{"compound": "wurtzite aluminium nitride", "method": "LDA", "harmonic average of the effective mass of holes over crystal directions [m_e]": 0.608}
{"compound": "Mg3AsP", "space_group": "P-3m1", "system": "2 + 2 superlattice", "method": "PBEsol", "harmonic average of the effective mass of holes over crystal directions [m_e]": 0.233, "shear modulus (VRH average) [GPa]": 27.65, "Young's modulus (Voigt–Reuss–Hill average) [GPa]": 71.97, "elastic constant C11 [GPa]": 108.6, "elastic constant C12 [GPa]": 52.72, "elastic constant C13 [GPa]": 31.73}